Simulation summary

Sc2Se3 [Fddd]
functional: r2SCAN+rVV10
shear modulus: 37 GPa
Young's modulus: 91 GPa

FeSn2(CN)6 [P-3]
functional: r2SCAN+rVV10
shear modulus: 18 GPa
Young's modulus: 42 GPa